Simulation summary

PBEsol gives rhombohedral TiBiFe2O6 (space group R3, No. 146) (-3% biaxial strain in the (11-20) plane) a density of states within about 0.2 eV of the Fermi level of 0.730 states/eV per atom, a largest spin moment on one atom of 3.483 μB, an energy relative to the unstrained cell of 12.65 meV/atom and a mean in-plane stress, positive in tension of -6.012 GPa.
PBE+D3(BJ) gives hexagonal TaReSe4 (space group P-6m2, No. 187) a density of states within about 0.2 eV of the Fermi level of 0.775 states/eV per atom.
optB86b-vdW gives cubic MnFe (space group Pm-3m, No. 221) a density of states within about 0.2 eV of the Fermi level of 1.150 states/eV per atom, a mean Fermi velocity of 3.073 10⁵ m/s, a spin polarisation near the Fermi level of 51.65 % and a largest spin moment on one atom of 1.611 μB.
r2SCAN gives tetragonal SrMn2BiO6 (space group I4mm, No. 107) (spins ferromagnetic) a density of states within about 0.2 eV of the Fermi level of 0.110 states/eV per atom, a spin polarisation near the Fermi level of 100 % and a largest spin moment on one atom of 2.921 μB.
PBEsol gives tetragonal KLaRu2O6 (space group P4/mmm, No. 123) a density of states within about 0.2 eV of the Fermi level of 0.732 states/eV per atom, a spin polarisation near the Fermi level of 13.86 % and a largest spin moment on one atom of 0.302 μB.
PW91 gives a two-dimensional crystal of FeZrPTe2 (remark: doubtful) a density of states within about 0.2 eV of the Fermi level of 0.510 states/eV per atom.
PBE predicts that orthorhombic AsTaTe4 (space group Cmmm, No. 65) (at 0.5 GPa) has a density of states within about 0.2 eV of the Fermi level of 0.401 states/eV per atom.
PBEsol predicts that hexagonal Be (space group P6_3/mmc, No. 194) has a density of states within about 0.2 eV of the Fermi level of 0.057 states/eV per atom, a Drude plasma energy (mean over directions) of 5.787 eV, a Drude plasma energy (in the basal plane) of 6.182 eV, a Drude plasma energy (along c) of 4.902 eV, a resistivity times mean free path, ρλ (mean over directions) of 18.64 10⁻¹⁶ Ω m² and a resistivity times mean free path, ρλ (in the basal plane) of 16.73 10⁻¹⁶ Ω m².
r2SCAN predicts that orthorhombic TiSiCSn (space group Pmm2, No. 25) has a density of states within about 0.2 eV of the Fermi level of 0.426 states/eV per atom, a mean Fermi velocity of 3.713 10⁵ m/s, a spin polarisation near the Fermi level of -33.65 % and a largest spin moment on one atom of 1.047 μB.
PBE+rVV10L predicts that hexagonal WPBr (space group P-6m2, No. 187) has a density of states within about 0.2 eV of the Fermi level of 0.824 states/eV per atom.
LAK gives TiIn (space group P4/mmm) (+1.5% uniaxial strain along [100], other dimensions held) a density of states within about 0.2 eV of the Fermi level of 0.663 states/eV per atom and a mean Fermi velocity of 4.345 10⁵ m/s.
rSCAN gives tetragonal TiNbN2 (space group P4/mmm, No. 123) (+1.6% biaxial strain in the (110) plane) a density of states within about 0.2 eV of the Fermi level of 0.492 states/eV per atom.
r2SCAN gives B2 MgAg (space group Pm-3m) a density of states within about 0.2 eV of the Fermi level of 0.270 states/eV per atom and a mean Fermi velocity of 13.23 10⁵ m/s.
PW91 gives FeCo2 (space group C2/m) (+1.5% biaxial strain in the (001) plane) a density of states within about 0.2 eV of the Fermi level of 0.945 states/eV per atom, a spin polarisation near the Fermi level of -67.84 % and a largest spin moment on one atom of 2.560 μB.
r2SCAN predicts that TaWC2 (space group P4/mmm) (+2.4% biaxial strain in the (001) plane) has a density of states within about 0.2 eV of the Fermi level of 0.402 states/eV per atom, a mean Fermi velocity of 8.435 10⁵ m/s and a mean in-plane stress, positive in tension of 18.66 GPa.
GFN1-xTB (tight binding) gives NbWSe4 (space group P-6m2) (remark: doubtful: it relaxed to a cell whose proportions differ from the given one's by over 8%) a density of states within about 0.2 eV of the Fermi level of 0.777 states/eV per atom.
PBE gives tetragonal TiNbCo6 (space group P4/mmm, No. 123) (+1% uniaxial strain along [001]) a density of states within about 0.2 eV of the Fermi level of 1.111 states/eV per atom.
revPBE gives VNbN2 (space group P3m1) (at 6 GPa) a density of states within about 0.2 eV of the Fermi level of 0.521 states/eV per atom and a mean Fermi velocity of 2.699 10⁵ m/s.
PBEsol gives orthorhombic WMoRhCo (space group Pmmm, No. 47) (at 7.5 GPa) a density of states within about 0.2 eV of the Fermi level of 0.548 states/eV per atom and a mean Fermi velocity of 5.972 10⁵ m/s.
RPBE gives CSi3 (space group P-4m2) a density of states within about 0.2 eV of the Fermi level of 0.107 states/eV per atom.
LAK predicts that orthorhombic Mn2FePd3 (space group Cmmm, No. 65) (+1.8% shear strain between [100] and [001]) has a density of states within about 0.2 eV of the Fermi level of 0.472 states/eV per atom, a spin polarisation near the Fermi level of -48.46 % and a largest spin moment on one atom of 3.946 μB.
PBE gives trigonal Cu2CdSiO4 (space group P-3m1, No. 164) (on the lattice of Cu2ZnSiO4) a density of states within about 0.2 eV of the Fermi level of 0.380 states/eV per atom.
LDA predicts that orthorhombic ZrAlB4 (space group Pmmm, No. 47) (+1% biaxial strain in the (001) plane) has a density of states within about 0.2 eV of the Fermi level of 0.161 states/eV per atom, an energy relative to the unstrained cell of 2.912 meV/atom and a mean in-plane stress, positive in tension of 4.978 GPa.
revPBE gives CaZn2Cu3 (space group Cmmm) (+3% uniaxial strain along [100]) (remark: doubtful: the k-mesh, or the interpolation on it, may be too coarse) a density of states within about 0.2 eV of the Fermi level of 0.441 states/eV per atom.